DFT results

formula & space group & system & theory & remark & result \\
\hline
Ru4Co3Au2 & Fmm2, No. 42 & - & DFT-LDA & not the ground state & D(E) averaged from about 0.4 eV below to about 0.4 eV above EF 1.301 states/eV per atom; electron spin polarization in an energy window around EF -5.24 %; maximum local spin moment 1.262 Bohr magnetons \\
RhCo2Al4 & R-3m, No. 166 & - & BEEF-vdW & - & D(E) averaged from about 0.4 eV below to about 0.4 eV above EF 0.580 states/eV per atom \\
LaAuZn2Ge & I4mm, No. 107 & Ni on the Au site (Ni_Au), substituted fraction x = 1/5 & HSE & - & D(E) averaged from about 0.4 eV below to about 0.4 eV above EF 0.327 states/eV per atom \\
MgLa2Ge2 & P4/mbm, No. 127 & - & r²SCAN & - & D(E) averaged from about 0.4 eV below to about 0.4 eV above EF 0.322 states/eV per atom \\
VPt4SSe9 & P3m1, No. 156 & neutral Pt-on-Se antisite defect (Pt_Se) (site 9 of 9), 45-site supercell & rVV10 & - & D(E) averaged from about 0.4 eV below to about 0.4 eV above EF 0.331 states/eV per atom; electron spin polarization in an energy window around EF 47.36 %; total spin moment per cell 3.962 Bohr magnetons; maximum local spin moment 1.453 Bohr magnetons \\
CuMn2Ge2 & P2/c, No. 13 & - & HSE & - & D(E) averaged from about 0.4 eV below to about 0.4 eV above EF 0.294 states/eV per atom; electron spin polarization in an energy window around EF -4.39 %; maximum local spin moment 3.362 Bohr magnetons \\
HfZr2NbN4 & P4/mmm, No. 123 & Ti on the Zr site (Ti_Zr), substituted fraction x = 1/8 & r²SCAN+SOC & - & D(E) averaged from about 0.4 eV below to about 0.4 eV above EF 0.329 states/eV per atom \\
TaW7 & P-4m2 & - & r²SCAN & - & D(E) averaged from about 0.4 eV below to about 0.4 eV above EF 0.478 states/eV per atom; ΔE_mix vs. Pm-3n Ta and Pm-3n W -23.79 meV atom⁻¹ \\
Ca2FeIrO6 & C2/m & Sn substituting for Ir, 1 in 4 & r²SCAN & not the ground state; doubtful & D(E) averaged from about 0.4 eV below to about 0.4 eV above EF 0.209 states/eV per atom; electron spin polarization in an energy window around EF 83.70 %; total spin moment per cell 13 Bohr magnetons; maximum local spin moment 3.915 Bohr magnetons \\
HfV5Nb2Co4 & I4/mmm, No. 139 & - & GGA-PBEsol & - & D(E) averaged from about 0.4 eV below to about 0.4 eV above EF 1.209 states/eV per atom; electron spin polarization in an energy window around EF 20.17 %; maximum local spin moment 1.399 Bohr magnetons; mixing energy relative to V3NbCo2 and Hf3NbCo2 in the P4/mmm structure 1.076 meV atom⁻¹ \\
Cu2SnTe3 & Cm & Zn substituting for Cu, 1 in 10 & HSE12s & - & D(E) averaged from about 0.4 eV below to about 0.4 eV above EF 0.262 states/eV per atom \\
MgSc2Sn2 & P4/mbm & - & SCAN+rVV10 & - & D(E) averaged from about 0.4 eV below to about 0.4 eV above EF 0.481 states/eV per atom \\